Calculated properties

PBEsol predicts that PbMg₄Te₂SSe₂ (space group Cm) has a mean electronic relative permittivity of 9.561 and a long-wavelength refractive index (mean over directions) of 3.092.
PBEsol predicts that dolomite-type BaB₂SnO₆ has a mean electronic relative permittivity of 3.304, a long-wavelength refractive index (mean over directions) of 1.818 and a birefringence (extraordinary less ordinary index) of -0.124.
r2SCAN predicts that MgCd3S3Se (space group Pm) has a mean electronic relative permittivity of 5.136 and a long-wavelength refractive index (mean over directions) of 2.266.
r²SCAN+D3(BJ) gives tetragonal lanthanum oxyfluoride a mean electronic relative permittivity of 3.391, a long-wavelength refractive index (mean over directions) of 1.841 and a birefringence (extraordinary less ordinary index) of -0.109.
r2SCAN gives Cs₄AuCuAs₂ (space group C2/m) (at p = 4 GPa) (remark: doubtful) a mean electronic relative permittivity of 7.237 and a long-wavelength refractive index (mean over directions) of 2.690.
r2SCAN predicts that Mg₂ZnCd₂O₅ (space group Imm2) (remark: doubtful) has a mean electronic relative permittivity of 4.141 and a long-wavelength refractive index (mean over directions) of 2.035.
r2SCAN predicts that SrSbO₂Cl (space group Cmcm) has a mean electronic relative permittivity of 3.820 and a long-wavelength refractive index (mean over directions) of 1.954.
PBEsol predicts that Sr₄Sb₂O (space group I4mm) (uniaxial [001] strain of +1%) (remark: doubtful) has a mean electronic relative permittivity of 8.667 and a long-wavelength refractive index (mean over directions) of 2.944.
EV93 gives BaHgSe₂ (space group Amm2) (uniaxial [100] strain of +1%) a mean electronic relative permittivity of 6.687 and a long-wavelength refractive index (mean over directions) of 2.586.
PBEsol predicts that PbMgCd2TeSSe2 (space group P1) has a mean electronic relative permittivity of 7.802 and a long-wavelength refractive index (mean over directions) of 2.793.
PBEsol gives K₂SnSeTe (space group P2₁/m) (remark: doubtful) a mean electronic relative permittivity of 6.798 and a long-wavelength refractive index (mean over directions) of 2.607.
PBEsol predicts that Be₄SeO₃ (space group P-43m) (remark: doubtful) has a mean electronic relative permittivity of 4.240 and a long-wavelength refractive index (mean over directions) of 2.059.
r2SCAN predicts that HgPb₂I₄ (space group C2/m) has a mean electronic relative permittivity of 4.424 and a long-wavelength refractive index (mean over directions) of 2.103.
r²SCAN+D3(BJ) predicts that CaThF₆ (space group Fm-3m) has a mean electronic relative permittivity of 1.851, a long-wavelength refractive index (mean over directions) of 1.360 and a birefringence (extraordinary less ordinary index) of 0.000.
PBEsol gives Mg2Si2P3As (space group C2) (remark: doubtful) a mean electronic relative permittivity of 9.217 and a long-wavelength refractive index (mean over directions) of 3.036.
PBEsol gives Zr₂Pt₂GePb (space group R3m) (remark: doubtful) a mean electronic relative permittivity of 18.78 and a long-wavelength refractive index (mean over directions) of 4.334.
r²SCAN+D3(BJ) gives Li₂LaYSe₄ (space group P2/m) a mean electronic relative permittivity of 5.991 and a long-wavelength refractive index (mean over directions) of 2.448.
PBEsol gives NaGaSe2 (space group I-42d) a mean electronic relative permittivity of 5.634, a long-wavelength refractive index (mean over directions) of 2.374 and a birefringence (extraordinary less ordinary index) of 0.011.
r2SCAN gives Sr₃W₂O₉ (space group R-3m) a mean electronic relative permittivity of 4.414, a long-wavelength refractive index (mean over directions) of 2.101 and a birefringence (extraordinary less ordinary index) of -0.114.
r²SCAN+D4 gives SrZnCdF₆ (space group P312) (biaxially strained by -1% in the (0001) plane) a mean electronic relative permittivity of 2.204, a long-wavelength refractive index (mean over directions) of 1.484 and a birefringence (extraordinary less ordinary index) of -0.033.
PBEsol predicts that BaWSe4 (space group I41/amd) (-1% biaxial strain in the (001) plane) (remark: doubtful) has a mean electronic relative permittivity of 6.114 and a long-wavelength refractive index (mean over directions) of 2.473.
PBEsol predicts that Cd₂Zn₂S₃Se (space group R3m) (remark: doubtful) has a mean electronic relative permittivity of 6.643 and a long-wavelength refractive index (mean over directions) of 2.578.
PBEsol gives Be₄Se₃O (space group Amm2) (remark: doubtful) a mean electronic relative permittivity of 5.827 and a long-wavelength refractive index (mean over directions) of 2.414.
When C (Fd-3m) is measured, the electronic permittivity is 5.5 (diamond, table mostly at 300 K) and the refractive index is 2.417 (diamond, visible light). When C (graphite, P63/mmc) is measured, the size of the birefringence is 0.5 (single crystal). LDA gives diamond (carbon) a mean electronic relative permittivity of 5.764, a long-wavelength refractive index (mean over directions) of 2.401 and a birefringence (extraordinary less ordinary index) of 0.000.